When Mg11(CN2)9(OH)2Cl2 (space group P-3m1) is calculated with r²SCAN+rVV10, the D$_{calc}$ is 2.46 g/cc, the energy relative to competing phases is 35 meV per atom and the E$_{coh}$ is 5.29 eV atom⁻¹. We ran r²SCAN on LaNbO$_{4}$ (space group I4$_{1}$/amd, no. 141) and found that its D$_{calc}$ is 4.96 g/cc and its E$_{coh}$ is 6.97 eV atom⁻¹. When LaNbO4 (monoclinic, C2/c) is measured, the density is 5.906 g/cm³ (powder, X-ray density, XRD unit cell). We ran r²SCAN+rVV10 on Zn$_{6}$In$_{5}$GaAs$_{6}$Te$_{6}$ (space group Pmm2, no. 25) and found that its D$_{calc}$ is 5.64 g/cc, its energy relative to competing phases is 13 meV per atom and its E$_{coh}$ is 2.93 eV atom⁻¹. We ran r²SCAN+rVV10 on Na2Y7 (space group P-3m1) and found that its D$_{calc}$ is 3.64 g/cc, its E$_{coh}$ is 3.57 eV atom⁻¹ and its Fermi-level density of states is 0.731 per eV per atom. We ran r²SCAN on Lu$_{7}$AgGe$_{4}$O$_{20}$ (space group P1, no. 1) and found that its D$_{calc}$ is 7.56 g/cc, its energy relative to competing phases is 62 meV per atom and its E$_{coh}$ is 6.10 eV atom⁻¹. When Ta$_{2}$Zn$_{2}$N (space group P$\bar{3}$m1, no. 164) is calculated with r²SCAN, the D$_{calc}$ is 12.12 g/cc, the energy relative to competing phases is 191 meV per atom, the E$_{coh}$ is 5.19 eV atom⁻¹ and the Fermi-level density of states is 0.36 per eV per atom. We ran r²SCAN on KZr$_{8}$Ga$_{2}$Si$_{4}$As$_{2}$ (space group Cmmm, no. 65) and found that its D$_{calc}$ is 5.74 g/cc, its energy relative to competing phases is 12 meV per atom, its E$_{coh}$ is 5.45 eV atom⁻¹ and its Fermi-level density of states is 0.30 per eV per atom. We ran r²SCAN on Y2HfN3 (space group C2/m) and found that its D$_{calc}$ is 8.22 g/cc, its energy relative to competing phases is 2 meV per atom, its E$_{coh}$ is 6.81 eV atom⁻¹ and its Fermi-level density of states is 0.17 per eV per atom. When YAlTe (space group P$\bar{3}$m1, no. 164) is calculated with r²SCAN, the D$_{calc}$ is 4.43 g/cc, the energy relative to competing phases is 286 meV per atom, the E$_{coh}$ is 4.19 eV atom⁻¹ and the Fermi-level density of states is 0.28 per eV per atom. When CaBeSi$_{2}$C$_{3}$ (space group P6$_{3}$/mmc, no. 194) is calculated with r²SCAN, the D$_{calc}$ is 3.15 g/cc, the energy relative to competing phases is 148 meV per atom and the E$_{coh}$ is 5.61 eV atom⁻¹. When ScCoSi (space group Pnma, no. 62) is calculated with r²SCAN, the D$_{calc}$ is 5.03 g/cc, the energy relative to competing phases is -58 meV per atom, the E$_{coh}$ is 5.25 eV atom⁻¹ and the Fermi-level density of states is 0.33 per eV per atom. When BaYAgSe3 (space group Cmcm) is calculated with r²SCAN, the D$_{calc}$ is 5.80 g/cc, the energy relative to competing phases is -15 meV per atom and the E$_{coh}$ is 4.58 eV atom⁻¹. When Ti$_{3}$Si (space group Cmcm, no. 63) (spin-paired calculation) is calculated with r²SCAN, the D$_{calc}$ is 4.61 g/cc, the E$_{coh}$ is 5.15 eV atom⁻¹ and the Fermi-level density of states is 0.814 per eV per atom. When SrCaU$_{2}$O$_{8}$ (space group P2/m, no. 10) is calculated with r²SCAN, the D$_{calc}$ is 7.65 g/cc, the energy relative to competing phases is 5 meV per atom and the E$_{coh}$ is 6.59 eV atom⁻¹. We ran r²SCAN+rVV10 on Al$_{2}$Te$_{2}$Se (space group Pm, no. 6) and found that its D$_{calc}$ is 4.34 g/cc, its energy relative to competing phases is 35 meV per atom and its E$_{coh}$ is 3.68 eV atom⁻¹. We ran r²SCAN+rVV10 on CdZn2BeTe4 (space group Pmc21) and found that its D$_{calc}$ is 5.65 g/cc, its energy relative to competing phases is 10 meV per atom and its E$_{coh}$ is 2.81 eV atom⁻¹.